Calculated properties

CuF3 in R-3c, No. 167 (evaluated at temperature T = 600 K) was studied in r2SCAN, where its lattice thermal conductivity equals 7.0 W/(m K), its isotopically pure lattice thermal conductivity equals 7.0 W/(m K), its lattice thermal conductivity in 100 nm grains equals 5.8 W/(m K), its lattice thermal diffusivity equals 2.0 mm²/s, its isochoric heat capacity equals 3.54 MJ/(m³ K) and its heat capacity weighted anharmonic linewidth percent of frequency equals 3.2.